Simulation summary

Calculations on LiBaTeF (P4/nmm) with HSE06 hybrid DFT yield an atomic volume of 24.7 Å³ per atom.